Crystal	Case	Theory	Remark	pre-reaction coadsorption energy of both molecules, negative when bound [eV]
amorphous SiO2 with 4.1 OH per nm²	etch step (*O)SiF3 + HF(g) + NH3(g) → *OH + NH3(g) + SiF4(g) (HF breaking the last Si-O back bond, with NH3 as the proton's relay; once the site has reacted with 1 HF), at a site where one Si atom starts bonded to F at 1.56, F at 1.57, F at 1.57, O at 1.59 Å, 1.45 nm² cell	ωB97M-V//r²SCAN+rVV10	not checked against measurements; a proton is already shared or passed in the adsorbed state; one patch of a glass that a learned potential made; one site of one small amorphous model; the surface is metastable, as it has a lower form	-1.47
(10-10) surface of β-Si3N4 with 4.5 NH2 nm⁻² and 4.5 NH nm⁻²	etch step (*N)2SiF2 + HF(g) + NH3(g) → (*N)SiF3 + *NH + NH3(g) (HF breaking the Si-N back bond, with NH3 as the proton's relay; once the site has reacted with 1 HF), 1.32 nm^2 surface supercell	r²SCAN+rVV10	not checked against measurements; a proton is already shared or passed in the adsorbed state	-1.61